a near-interface H interstitial at SiO2 on GaN(1-100) (3.3 Å into the amorphous SiO2 from interface 1, bonded to 1 O at charge +1, bonded to 1 Si at charge -1) was studied in HSE06 (remark: one site in one model; one charge is only metastable; its depth differs with its charge; this method missed its lab check), where its +1/0 CTL relative to the GaN VBM equals 4.87 eV, its conduction band minimum of GaN minus the (+1/0) charge transition level equals -1.66 eV, its Et − Ev (+1/0), a-SiO2 equals 5.87 eV, its thermodynamic transition level (+1/0), energy below the conduction band minimum of amorphous SiO2 equals 1.60 eV, its +1/-1 CTL relative to the GaN VBM equals 3.24 eV and its conduction band minimum of GaN minus the (+1/-1) charge transition level equals -0.03 eV.
Within HISS, V_Ga near the interface of pseudomorphic Al0.25Ga0.75N on GaN(0001) (6.1 Å into the Al0.25Ga0.75N from interface 2, the N face, (000-1), of GaN against Al0.25Ga0.75N, at a site bonded to 4 N) (remark: one site in one model; a metastable level in HSE06; the defect moves or rebonds away from this site; includes a wider rearrangement of the stack; a broken-symmetry spin state; the same calculation in HSE06 missed its lab check) is found to have a +2/+1 CTL relative to the GaN VBM of 0.26 eV.
Within TASK, an O vacancy with 2 N in place of 2 O beside it near the interface of Al2SiO5 on GaN(0001) (0.8 Å into the amorphous Al2SiO5 from interface 1, the Ga face, (0001), of GaN against Al2SiO5) (remark: one site in one model; a metastable level in HSE06; involves a charge at which two N have bonded as N2 or its anion; the defect moves or rebonds away from this site; includes a wider rearrangement of the stack; an unsure charge correction; the same calculation in HSE06 missed its lab check) is found to have a +3/+2 CTL relative to the GaN VBM of 1.88 eV.
F on N's site with added H near the interface of Al2O3 on GaN(0001) (0.4 Å into the GaN from interface 1, the Ga face, (0001), of GaN against Al2O3) was studied in HSE06 (remark: one site in one model; a metastable level; this method missed its lab check), where its +3/+2 CTL relative to the GaN VBM equals 2.32 eV and its +2/+1 CTL relative to the GaN VBM equals 0.93 eV.
Within r2SCAN, a near-interface H interstitial at HfO2 on GaN(0001) (4.6 Å into the amorphous HfO2 from interface 2, the N face, (000-1), of GaN against HfO2, bonded to 1 O at charge +1, bonded to 3 Hf at charge -1) (remark: one site in one model; one charge is only metastable; the H stays a proton, with its electrons on the stack's own atoms; not converged with the cell's size; the same calculation in HSE06 missed its lab check) is found to have a +1/0 CTL relative to the GaN VBM of 3.14 eV.
Within TASK, an N dangling bond (backed by two Si) with Se in place of the N near the interface of Si3N4 on the polar faces of GaN (5.4 Å into the amorphous Si3N4 from interface 1, the Ga face, (0001), of GaN against Si3N4) (remark: one site in one model; the defect moves or rebonds away from this site; the same calculation in HSE06 missed its lab check) is found to have a +2/0 CTL relative to the GaN VBM of 0.99 eV.
interstitial H near the interface of pseudomorphic Al0.5Ga0.5N on GaN(0001) (6.3 Å into the Al0.5Ga0.5N from interface 1, the Ga face, (0001), of GaN against Al0.5Ga0.5N, bonded to 1 Ga + 1 N at charge +1, bonded to 1 Al + 2 Ga at charge -1) was studied in HSE06 (remark: one site in one model; a metastable level; the H stays a proton, with its electrons on the stack's own atoms; its depth differs with its charge; this method missed its lab check), where its 0/-1 CTL relative to the GaN VBM equals 1.99 eV, its conduction band minimum of GaN minus the (0/-1) charge transition level equals 1.22 eV, its 0/-1 CTL relative to the Al0.5Ga0.5N VBM equals 2.22 eV and its conduction band minimum of Al0.5Ga0.5N minus the (0/-1) charge transition level equals 1.93 eV.